DFT results

According to r²SCAN, Zn substituting for Cu in NbCuAl2 in P4/mmm (1 in 8) has a substitutional energy of -0.1 eV. According to r2SCAN+rVV10, a (1 1 0)-oriented surface of Ti2RuNiSb2 (titanium ruthenium nickel antimonide) in I-42d, no. 122 (8.5 Å film) has an EA of 4.1 eV. At the HSE06 level, ScIn2GaAl3N7 in Cm, no. 8 (remark: doubtful: it includes the strain energy of another functional's geometry) shows a ΔE_mix vs. Cm ScGa3Al3N7 and Cm ScIn3Al3N7 of 3.671 meV atom⁻¹. At the optB86b-vdW level, a (1 0 0)-oriented surface of GaAl2As3 (gallium aluminum arsenide) in Pmn2_1, no. 31 (4.0 Å film) (remark: doubtful: it includes the strain energy of another functional's geometry) shows a surface energy of 0.7 J m⁻². At the LDA level, a neutral C-on-S antisite defect in V4ZnC2S in P-6m2, no. 187 (32-atom cell) shows a D(E) averaged from about 0.4 eV below to about 0.4 eV above EF of 0.549 states/eV per atom. According to BEEF-vdW, Mn incorporated on the Ir sublattice in IrB (iridium boride) in Cmcm, no. 63 (1 in 16) has a D(E) averaged from about 0.4 eV below to about 0.4 eV above EF of 0.174 states/eV per atom. According to PBEsol, ordered Ir2Te0.75S2.25 in P1, no. 1 has a calculated Eg of 0.2 eV. According to r²SCAN, a (11-20)-oriented intermetallic HfAuZn4 surface in P6/mmm, no. 191 (4.3 Å film) has a D(E) averaged from about 0.2 eV below to about 0.2 eV above EF of 0.635 states/eV per atom.